{"formula": "Al(acac)* → Al* + acac* on the Ru(10-15) surface", "case": "acac: acetylacetonate", "xc": "rev-vdW-DF2", "remark": "this method puts whole depositions too far uphill", "reaction energy at infinite separation of the adsorbed species [eV]": 0.40}